DFT results

diamond cubic Si (Fd-3m), interstitial Mg, charge +2
functional: DFT (PBEsol)
Mg–Si distance to the 4 nearest Si neighbors: 2.50 Å
stretching force constant between magnesium and each of its 4 nearest silicon atoms: 5.0 eV/Å²
interatomic distance r between Mg and its 5th–10th closest Si atoms: 2.77 Å
k_stretch(Mg–Si) for the 5th–10th nearest Si: 2.1 eV/Å²

a single F adatom on W(110)
functional: transition-state theory on PBEsol with r2SCAN+rVV10's prefactor
remark: the same calculation in r2SCAN+rVV10 missed its lab check on barriers; only a scale, as the barrier is under 3 kT
rate constant k_hop(25 °C) per path, easiest direction: 3.4e+11 s⁻¹
rate constant k_hop(100 °C) per path, easiest direction: 5.2e+11 s⁻¹
rate constant k_hop(250 °C) per path, easiest direction: 8.4e+11 s⁻¹
rate constant k_hop(400 °C) per path, easiest direction: 1.1e+12 s⁻¹

Ti(CH3CH(CH3)O)3(CH3C(CH3)O) adsorbed on Al-terminated γ-TiAl(110)
functional: rev-vdW-DF2
longest C–O bond in the adsorbed species: 1.50 Å

amorphous InGaZnO4 of low density (4.75 g/cm³), O atom (bonded to 1 In, 1 Ga and 1 Zn; 3.31 Å from the defect) at an O vacancy holding one H (charge +1; as H on metal; the missing O was bonded to 2 In and 1 Ga; nearest metals Ga at 1.9 Å, In at 2.4 Å, In at 2.9 Å, Zn at 3.3 Å and Zn at 4.0 Å)
functional: HSE06 on r2SCAN geometries
remark: such values missed their lab check; a learned potential made the glass
electric quadrupole coupling constant C_Q of the O-17 nucleus: 5.94 MHz